Calculated properties

Within r²SCAN, an O vacancy near the interface of SiO2 on the polar faces of 4H-SiC (2.5 Å into the amorphous SiO2 from interface 2, the C face, (000-1), of 4H-SiC against SiO2, at a site bonded to 2 Si) (remark: one site in one model; one charge is only metastable; the same calculation in HSE06 missed its lab check) is found to have an E(+2/0) − E$_V$ in terms of the 4H-SiC valence band edge of -0.05 eV, an E(+1/0) − E$_V$ in terms of the 4H-SiC valence band edge of -0.44 eV, an E(0/-1) − E$_V$ in terms of the 4H-SiC valence band edge of 3.20 eV and an E(-1/-2) − E$_V$ in terms of the 4H-SiC valence band edge of 3.65 eV.